Computed values

PET-OMAD-S (machine-learned potential) predicts that the wurtzite ZnTe(11-20) surface (No. 186) (6.4 Å slab) has a surface energy of 0.30 J/m². Measurements on ZnTe (F-43m) find a surface energy of 0.56 J/m² ((110) face, fracture energy, fracture experiments).

PBE+rVV10L predicts that the (010) surface of PtNiGe2 (P21/m) (3.6 Å film) (remark: doubtful: it includes the strain energy of another functional's geometry) has a surface energy of 1.12 J/m².